First-principles data

Hf2AgZn2 [P4/mbm], (100) surface, 10.0 Å film by HSE06 -> electronic density of states near the Fermi level (within about 0.2 eV) 0.518 states/eV per atom
(100) La$_3$GeS$_2$ surface [Immm], film 8.5 angstroms in thickness by HSE06 -> electronic density of states near the Fermi level (within about 0.2 eV) 0.446 states/eV per atom
(111) Mn surface [Pm$\bar{3}$n], film 6.6 angstroms in thickness by PBEsol (remark: doubtful) -> electronic density of states near the Fermi level (within about 0.2 eV) 1.105 states/eV per atom, spin polarization near the Fermi level 1.89 %, largest on-site spin moment 3.421 Bohr magnetons
CoZrBC [P4/nmm] by optB86b-vdW -> electronic density of states near the Fermi level (within about 0.2 eV) 0.311 states/eV per atom
(010) AgBaF$_6$ surface [C2/m], film 3.8 angstroms in thickness by r²SCAN -> electronic density of states near the Fermi level (within about 0.2 eV) 0.396 states/eV per atom
(100) CuAg$_4$ surface [C2/m], film 9.4 angstroms in thickness by r²SCAN -> electronic density of states near the Fermi level (within about 0.2 eV) 0.267 states/eV per atom
Cu$_2$NiPd [R$\bar{3}$m] by r²SCAN -> electronic density of states near the Fermi level (within about 0.2 eV) 0.723 states/eV per atom, Fermi-surface average of v$_F$ 4.077 10⁵ m/s, spin polarization near the Fermi level -46.93 %, largest on-site spin moment 0.518 Bohr magnetons
SnCo$_8$ [I4/mmm] by LDA -> electronic density of states near the Fermi level (within about 0.2 eV) 1.034 states/eV per atom, spin polarization near the Fermi level -62.33 %, largest on-site spin moment 1.561 Bohr magnetons
YbNi2P2 [I4/mmm], (100) surface, 7.7 Å film by r²SCAN (remark: doubtful) -> electronic density of states near the Fermi level (within about 0.2 eV) 1.078 states/eV per atom
(110) HfScN$_2$ surface [P4/mmm], film 9.0 angstroms in thickness by PBEsol -> electronic density of states near the Fermi level (within about 0.2 eV) 0.190 states/eV per atom
(001) TaHf$_4$N$_4$ surface [I4/m], film 6.8 angstroms in thickness by r²SCAN+SOC -> electronic density of states near the Fermi level (within about 0.2 eV) 0.410 states/eV per atom
LaCuIrGe2 [I-4m2], (100) surface, 6.3 Å film by rev-vdW-DF2 -> electronic density of states near the Fermi level (within about 0.2 eV) 0.464 states/eV per atom
(100) Ni$_5$Co$_4$ surface [I4/mmm], film 7.4 angstroms in thickness by LDA -> electronic density of states near the Fermi level (within about 0.2 eV) 1.325 states/eV per atom, spin polarization near the Fermi level -74.97 %, largest on-site spin moment 1.860 Bohr magnetons
VTi$_2$WC$_4$ [R3m] by SOGGA -> electronic density of states near the Fermi level (within about 0.2 eV) 0.424 states/eV per atom
(101) PbYb surface [P4/mmm], film 11.0 angstroms in thickness by HSE06 -> electronic density of states near the Fermi level (within about 0.2 eV) 0.456 states/eV per atom
(11$\bar{2}$0) Co$_2$NiGe$_2$ surface [P$\bar{6}$m2], film 5.8 angstroms in thickness by HSE06 (remark: not the ground state) -> electronic density of states near the Fermi level (within about 0.2 eV) 0.246 states/eV per atom, spin polarization near the Fermi level 24.27 %, largest on-site spin moment 1.964 Bohr magnetons